PBEsol on HSE06 geometries predicts that the H_i-W_Hf associate in monoclinic hafnia (charge +1, spin 1, about C1 symmetry, nucleus: W with 7 O at 2.01 to 2.19 Å, part of the defect and with the most spin) (remark: transition-metal guests' couplings missed their lab check; the orbital term is left out, and may be large; the isotropic part lacks core polarization) has a ¹⁸³W anisotropic HFCC (A∥ − A_iso)/2 of 10.7 MHz. LAK on r²SCAN geometries predicts that ZnO (space group P63mc) with 1.39% Nb occupancy of the Zn sites (5.9×10²⁰ Nb atoms per cm³) (supercell with periodic neutral dopants, lattice constants from r2SCAN for the undoped host, m site, no spin-orbit) (remark: not checked against measurements; another form is close in energy, and other methods may prefer it) has a total spin moment per impurity of 1.07 μ_B, a spin magnetic moment at the Nb site of 0.80 μ_B and a magnetic moment on the nearest neighbors of Nb of 0.05 μ_B.